formula & system & functional & remark & result \\
\hline
W (110), bare & reaction WF6 → WF5* + F* at a full inhibitor layer of acetylacetone (enol) (bound by Hacac → C5H7O2* + ½ H2; 2.7 per nm²), less one molecule per cell,, 1.48 nm² cell & r2SCAN+rVV10 & an unconfirmed saddle & Bader charge of the reacting F atom at the transition state -0.72 e \\
HfO$_2$ (amorphous, 6.7 surface F per nm²) & reaction HfCl4 → HfCl3* + Cl*, 1.19 nm² cell, gas at 10 Pa & transition-state theory on ωB97M-V//r2SCAN+rVV10 & r2SCAN+rVV10 missed its lab check on sticking probabilities; a lower path may exist; an unconfirmed saddle; includes a rearrangement of the surface; one patch of a glass that a learned potential made; the product can fall back, so it assumes a further step that takes 1 s; the saddle may be that of another motion; the slab has a lower form; with estimated vibrations & log10 of net reaction events per site per second at 150 °C, disregarding competing reactions -0.3; log10 of net reaction events per site per second at 250 °C, disregarding competing reactions -0.2; log10 of net reaction events per site per second at 350 °C, disregarding competing reactions -0.2; log10 of net reaction events per site per second at 450 °C, disregarding competing reactions -0.4 \\